{"compound": "orthorhombic ZnBeS2", "space_group": "Pna21", "system": "(100) slab, 9.3 Å film", "method": "HSE06 hybrid DFT", "surface energy [J/m2]": 0.49}
{"compound": "tetragonal magnesium sulfate", "space_group": "I-4", "system": "(100) slab, 10.4 Å film", "method": "DFT (PBEsol)", "surface energy [J/m2]": 0.42}
{"compound": "tetragonal GaInPd2Ca", "space_group": "P4/nmm", "system": "(100) slab, 4.3 Å film", "method": "PET-OMat-S (machine-learned potential)", "surface energy [J/m2]": 0.76}
{"compound": "orthorhombic WV", "space_group": "Cmmm", "system": "(100) slab, 10.7 Å film", "method": "r²SCAN+D3(BJ)-ATM", "remark": "doubtful: it includes the strain energy of another functional's geometry", "surface energy [J/m2]": 3.80}
{"compound": "trigonal Ti2TaC3", "space_group": "P-3m1", "system": "(11-20) slab, 9.2 Å film", "method": "r2SCAN meta-GGA", "surface energy [J/m2]": 3.86}
{"compound": "hexagonal InRh2Ba", "space_group": "P63/mmc", "system": "(10-10) slab, 8.0 Å film", "method": "optB88-vdW", "remark": "doubtful: it includes the strain energy of another functional's geometry", "surface energy [J/m2]": 1.47}
{"compound": "tetragonal InLa3Mg2", "space_group": "P4/mmm", "system": "(101) slab, 14.8 Å film", "method": "DFT (PBEsol)", "surface energy [J/m2]": 0.94}
{"compound": "orthorhombic Pt2Mo", "space_group": "Immm", "system": "(001) slab, 4.1 Å film", "method": "DFT-LDA", "surface energy [J/m2]": 3.28}
{"compound": "β-ditantalum nitride", "system": "(11-20) slab, 7.9 Å film", "method": "r2SCAN meta-GGA", "surface energy [J/m2]": 3.39}
{"compound": "RhAl3", "space_group": "P63/mmc", "system": "(11-20) surface, 6.4 Å film", "method": "MS0", "remark": "doubtful: it includes the strain energy of another functional's geometry", "surface energy [J/m2]": 1.41}
{"compound": "monoclinic Sn2SrBa2Sb4", "space_group": "C2/m", "system": "(010) slab, 10.7 Å film", "method": "PET-OMat-S (machine-learned potential)", "surface energy [J/m2]": 0.36}
{"compound": "monoclinic ordered Sc0.5Ga0.5N", "space_group": "Cm", "system": "(010) slab, 6.7 Å film", "method": "SG4", "remark": "doubtful: it includes the strain energy of another functional's geometry", "surface energy [J/m2]": 1.39}